DFT results

HSEsol predicts that SnMoSe2Te2 (P-6m2, No. 187) has a theoretical bandgap of 0.00 eV.